Relaxed structures from a DFT study of the gas-phase oxidative addition Ir(EtCp)(CO) + SiH2Cl2 → Ir(SiH2Cl)(EtCp)Cl(CO)

They can include metastable forms and fragments. Learned potentials proposed many of the starting structures.

A free molecule (8 C, 2 Cl, 11 H, 1 Ir, 1 O and 1 Si atoms, singlet), relaxed in ωB97X-D3(BJ):
24
pbc="F F F"
Ir 1.026 0.303 -0.623
C -1.959 0.436 1.914
H -2.249 -0.615 2.071
H -2.606 1.057 2.55
H -0.921 0.568 2.256
C -2.099 0.85 0.452
H -3.143 0.725 0.114
H -1.856 1.918 0.34
C -1.226 0.074 -0.495
C -0.9 0.479 -1.842
H -1.24 1.394 -2.326
C -0.046 -0.51 -2.399
H 0.39 -0.492 -3.398
C 0.171 -1.538 -1.412
H 0.749 -2.451 -1.54
C -0.603 -1.185 -0.252
H -0.666 -1.765 0.667
C 2.699 0.72 -1.324
O 3.726 0.969 -1.758
Cl 1.085 2.227 0.732
Si 2.187 -0.461 1.256
H 1.356 -0.404 2.48
H 3.489 0.196 1.503
Cl 2.634 -2.493 1.035

The reactants' complex (8 C, 2 Cl, 11 H, 1 Ir, 1 O and 1 Si atoms, triplet), relaxed in ωB97X-D3(BJ):
24
pbc="F F F"
Ir -0.441 0.51 0.984
C -0.674 -1.214 -2.576
H -1.445 -0.514 -2.22
H -1.008 -2.241 -2.36
H -0.601 -1.113 -3.669
C 0.672 -0.91 -1.921
H 1.434 -1.627 -2.276
H 1.021 0.089 -2.22
C 0.659 -0.977 -0.421
C -0.249 -1.703 0.405
H -1.087 -2.302 0.053
C 0.154 -1.549 1.78
H -0.324 -2.009 2.643
C 1.312 -0.725 1.805
H 1.842 -0.39 2.695
C 1.581 -0.307 0.459
H 2.411 0.323 0.14
C -2.227 0.894 1.422
O -3.318 1.104 1.689
Cl 0.481 2.43 2.889
Si 0.037 2.817 0.725
H 1.386 3.27 0.339
H -0.943 3.893 0.952
Cl -0.672 2.25 -1.318
